formula, symmetry, case, method, result
Zr3Pt3ZnAl2, Amm2, "(010) surface, 18.3 Å film", r2SCAN+SOC, DOS near E_F (about ±0.2 eV) 0.556 states/eV per atom
Ga₄AlAsSb₄, R3m, "Ge_Ga center (site 4 of 4), dopant: Ge, 25%", HSE, DOS near E_F (about ±0.4 eV) 0.172 states/eV per atom
NbSiC2, Pmn21, "neutral Nb vacancy, 32-atom cell, from the pure elements", GGA-PBEsol, energy of formation 2.95 eV
Zr2CrN3, Immm, "(010) surface, 9.0 Å film", optPBE-vdW, vacuum work function 2.94 eV